Simulation summary

vacant O site in amorphous Al–Sn–Zn oxide (Al:Sn:Zn = 1:2:4), average over sites | HISS (remark: a learned potential made the glass; not checked against measurements; in r2SCAN it would probably ionise first at most sites; a larger cell would probably lower r2SCAN's barrier at some sites) | lowest single-hop barrier, charge 0, vacancy moving 1.81 eV
cubic W [Pm-3n, no. 223], Zr diffusion via vacancies, occupying the W lattice site, associated with a missing W atom | r2SCAN (remark: not checked against measurements) | migration barrier E_m (∥ [100]) 3.90 eV | upper-bound activation energy for migration in three dimensions 4.03 eV | peak energy of the highest impurity–vacancy exchange step, measured from the most strongly bound impurity–vacancy pair 0.20 eV | solute–vacancy binding energy (positive = attractive) 0.76 eV